Compound; Case; Method; Remark; Reaction energy E_rxn, non-interacting separate adsorbates [eV]
reaction TaI* + H* → Ta* + HI* on N-terminated ε-TaN(10-11); -; r2SCAN+rVV10//rev-vdW-DF2; this method puts whole depositions too far uphill; 3.03
the reaction Mo(OH)* → MoO* + H* on Mo/Si-terminated tetragonal MoSi2(110); -; r2SCAN+rVV10//rev-vdW-DF2; this method puts whole depositions too far uphill; 0.10
the reaction Al(CH2CHCH2)(N(CH3)2)* → Al(N(CH3)2)* + CH2CHCH2* on Al/Rh-terminated RhAl(110); -; rev-vdW-DF2; this method puts whole depositions too far uphill; -0.20
reaction Ru(tmm)(CO)2* → Ru(CO)2* + tmm* on Ru/Si-terminated CsCl-type RuSi(110); tmm: trimethylenemethane; rev-vdW-DF2; this method puts whole depositions too far uphill; 0.18